BEEF-vdW run on MgCdPd3Si (magnesium cadmium palladium silicide) (R3m, No. 160) finished: volume = 17 Å³/atom